{"formula": "FeTi2F9", "sg": "P-3m1", "xc": "CHGNet 0.3.0 (machine-learned potential)", "V/N [Å3/atom]": 16}
{"formula": "Co2P", "sg": "Fm-3m", "xc": "HSE06", "compression modulus [GPa]": 258}